DFT results

LiCu2PSe4 (I-42m)
functional: PET-MAD-S 1.6+D3(BJ) (machine-learned potential)
single-crystal elastic constant C44: 31.44 GPa
VRH Poisson's ratio: 0.326
polycrystalline longitudinal sound velocity: 4.197 km/s
vt (polycrystal): 2.131 km/s
elastic Debye temperature θD: 258.4 K

MgGa2Se4 (R-3m)
functional: rVV10
single-crystal elastic constant C44: 11.17 GPa
VRH Poisson's ratio: 0.292

TaTe4 (P4/mcc)
functional: PBEsol
single-crystal elastic constant C44: 11.04 GPa
VRH Poisson's ratio: 0.273
polycrystalline longitudinal sound velocity: 2.921 km/s
vt (polycrystal): 1.631 km/s
elastic Debye temperature θD: 176.5 K

ordered InTe0.5Se0.5 (R3m)
functional: MACE-MPA-0+D3(BJ) (machine-learned potential)
single-crystal elastic constant C44: 7.55 GPa
VRH Poisson's ratio: 0.294

NiZn2Si (I4/mmm)
functional: MACE-MPA-0 (machine-learned potential)
single-crystal elastic constant C44: 22.76 GPa
VRH Poisson's ratio: 0.384
polycrystalline longitudinal sound velocity: 4.952 km/s
vt (polycrystal): 2.146 km/s
elastic Debye temperature θD: 307.0 K

Zr4AgGa (I422)
functional: MACE-MPA-0 (machine-learned potential)
single-crystal elastic constant C44: 38.45 GPa
VRH Poisson's ratio: 0.383
polycrystalline longitudinal sound velocity: 4.030 km/s
vt (polycrystal): 1.754 km/s
elastic Debye temperature θD: 212.9 K

SrPd2SnP (I4mm)
functional: PET-OMAD-S (machine-learned potential)
single-crystal elastic constant C44: 39.53 GPa
VRH Poisson's ratio: 0.331
polycrystalline longitudinal sound velocity: 4.139 km/s
vt (polycrystal): 2.080 km/s
elastic Debye temperature θD: 255.5 K

AgIn2AsS2 (I-4m2)
functional: LDA
single-crystal elastic constant C44: 24.06 GPa
VRH Poisson's ratio: 0.371
polycrystalline longitudinal sound velocity: 4.189 km/s
vt (polycrystal): 1.895 km/s
elastic Debye temperature θD: 218.2 K

In3Ga3AlSb7 (R3m)
functional: PBEsol
single-crystal elastic constant C44: 22.28 GPa
VRH Poisson's ratio: 0.279
Vickers hardness (empirical model): 3.676 GPa
polycrystalline longitudinal sound velocity: 3.821 km/s
vt (polycrystal): 2.114 km/s
elastic Debye temperature θD: 222.8 K

SrGa3 (R-3m)
functional: PET-OMat-S (machine-learned potential)
single-crystal elastic constant C44: 21.91 GPa
VRH Poisson's ratio: 0.286
polycrystalline longitudinal sound velocity: 3.198 km/s
vt (polycrystal): 1.750 km/s
elastic Debye temperature θD: 199.8 K

MgCd4SeS4 (I-4)
functional: PET-OMAD-S+D3(BJ) (machine-learned potential)
single-crystal elastic constant C44: 23.18 GPa
highest Gamma-point phonon wavenumber of the calculated cell: 354.8 cm^-1
alloy formation enthalpy from the I-4 parent compounds MgCd4S5 and MgCd4Se5: -3.812 meV atom⁻¹
VRH Poisson's ratio: 0.386
polycrystalline longitudinal sound velocity: 4.178 km/s
vt (polycrystal): 1.799 km/s

CaLaAuGa (F-43m)
functional: vdW-DF-C09
single-crystal elastic constant C44: 36.30 GPa
VRH Poisson's ratio: 0.323
polycrystalline longitudinal sound velocity: 3.583 km/s
vt (polycrystal): 1.834 km/s
elastic Debye temperature θD: 210.7 K

SrPdF6 (R-3m)
functional: PET-MAD-S 1.6+D3(BJ) (machine-learned potential)
single-crystal elastic constant C44: 34.06 GPa
VRH Poisson's ratio: 0.328
polycrystalline longitudinal sound velocity: 4.573 km/s
vt (polycrystal): 2.316 km/s
elastic Debye temperature θD: 329.2 K

CsGeSbBr6 (P312)
functional: MACE-MPA-0 (machine-learned potential)
single-crystal elastic constant C44: 3.93 GPa
VRH Poisson's ratio: 0.330
polycrystalline longitudinal sound velocity: 2.192 km/s
vt (polycrystal): 1.104 km/s
elastic Debye temperature θD: 104.6 K

LiScTe2 (R-3m)
functional: PET-MAD-S 1.6 (machine-learned potential)
single-crystal elastic constant C44: 18.05 GPa
VRH Poisson's ratio: 0.259
polycrystalline longitudinal sound velocity: 3.723 km/s
vt (polycrystal): 2.124 km/s
elastic Debye temperature θD: 237.1 K

Ti4SiC2As (P-6m2)
functional: PET-OMat-S (machine-learned potential)
single-crystal elastic constant C44: 132.8 GPa
VRH Poisson's ratio: 0.253
polycrystalline longitudinal sound velocity: 7.641 km/s
vt (polycrystal): 4.393 km/s
elastic Debye temperature θD: 615.2 K

MoAl5 (P6322)
functional: PET-OMAD-S (machine-learned potential)
single-crystal elastic constant C44: 99.50 GPa
VRH Poisson's ratio: 0.205
polycrystalline longitudinal sound velocity: 7.715 km/s
vt (polycrystal): 4.701 km/s
elastic Debye temperature θD: 625.1 K

ZrTaAg (P4/nmm)
functional: EAM (force field)
single-crystal elastic constant C44: 67.03 GPa
VRH Poisson's ratio: 0.353
polycrystalline longitudinal sound velocity: 4.154 km/s
vt (polycrystal): 1.982 km/s
elastic Debye temperature θD: 246.4 K

Ba3In4O9 (R32)
functional: PBEsol
single-crystal elastic constant C44: 25.74 GPa
VRH Poisson's ratio: 0.335
polycrystalline longitudinal sound velocity: 5.006 km/s
vt (polycrystal): 2.496 km/s
elastic Debye temperature θD: 335.9 K

Zr3Nb2WN6 (P3m1)
functional: MACE-MPA-0 (machine-learned potential)
single-crystal elastic constant C44: 129.6 GPa
VRH Poisson's ratio: 0.281
polycrystalline longitudinal sound velocity: 7.197 km/s
vt (polycrystal): 3.972 km/s
elastic Debye temperature θD: 585.5 K

MgYIr2In2 (P-3m1)
functional: SevenNet-0 (machine-learned potential)
remark: doubtful: it relaxed to a cell whose proportions differ from the given one's by over 8%
single-crystal elastic constant C44: 21.30 GPa
VRH Poisson's ratio: 0.401
polycrystalline longitudinal sound velocity: 3.692 km/s
vt (polycrystal): 1.498 km/s
elastic Debye temperature θD: 186.9 K

CaMg2P2O8 (P-3)
functional: PET-MAD-S 1.6 (machine-learned potential)
single-crystal elastic constant C44: 27.33 GPa
VRH Poisson's ratio: 0.337
polycrystalline longitudinal sound velocity: 6.992 km/s
vt (polycrystal): 3.467 km/s
elastic Debye temperature θD: 487.8 K

CuPt4 (I4/m)
functional: EAM (force field)
single-crystal elastic constant C44: 97.80 GPa
VRH Poisson's ratio: 0.376
polycrystalline longitudinal sound velocity: 4.327 km/s
vt (polycrystal): 1.929 km/s
elastic Debye temperature θD: 267.9 K

Mg6SiAl (P4/mmm)
functional: PET-MAD-S 1.6 (machine-learned potential)
single-crystal elastic constant C44: 33.91 GPa
VRH Poisson's ratio: 0.238
polycrystalline longitudinal sound velocity: 6.561 km/s
vt (polycrystal): 3.846 km/s
elastic Debye temperature θD: 468.8 K

BaPd2Sn (R-3m)
functional: MACE-MPA-0 (machine-learned potential)
single-crystal elastic constant C44: 12.95 GPa
VRH Poisson's ratio: 0.287
polycrystalline longitudinal sound velocity: 3.162 km/s
vt (polycrystal): 1.727 km/s
elastic Debye temperature θD: 191.6 K

HfRh2Co (P4/mmm)
functional: MACE-MPA-0 (machine-learned potential)
single-crystal elastic constant C44: 113.6 GPa
VRH Poisson's ratio: 0.309
polycrystalline longitudinal sound velocity: 4.856 km/s
vt (polycrystal): 2.555 km/s
elastic Debye temperature θD: 346.9 K

In2Ga3AlN6 (P3m1)
functional: PET-MAD-S 1.6 (machine-learned potential)
single-crystal elastic constant C44: 70.76 GPa
VRH Poisson's ratio: 0.285
Vickers hardness (empirical model): 13.05 GPa
polycrystalline longitudinal sound velocity: 6.886 km/s
vt (polycrystal): 3.776 km/s
elastic Debye temperature θD: 539.3 K

La2AlTe (P4/mmm)
functional: HISS
single-crystal elastic constant C44: 16.83 GPa

CaIn2Si2 (P-3m1)
functional: PET-OMAD-S (machine-learned potential)
single-crystal elastic constant C44: 23.26 GPa
VRH Poisson's ratio: 0.270
polycrystalline longitudinal sound velocity: 4.330 km/s
vt (polycrystal): 2.431 km/s
elastic Debye temperature θD: 280.3 K

NaCuC2 (P4/mmm)
functional: PET-MAD-S 1.6 (machine-learned potential)
single-crystal elastic constant C44: 1.89 GPa
VRH Poisson's ratio: 0.302

Hf3C2N (P-3m1)
functional: MACE-MPA-0 (machine-learned potential)
single-crystal elastic constant C44: 191.1 GPa
VRH Poisson's ratio: 0.217
polycrystalline longitudinal sound velocity: 6.370 km/s
vt (polycrystal): 3.830 km/s
elastic Debye temperature θD: 547.6 K

CaRh3InGe (P-6m2)
functional: HSE06
single-crystal elastic constant C44: 73.85 GPa
VRH Poisson's ratio: 0.310
polycrystalline longitudinal sound velocity: 4.995 km/s
vt (polycrystal): 2.620 km/s
elastic Debye temperature θD: 329.5 K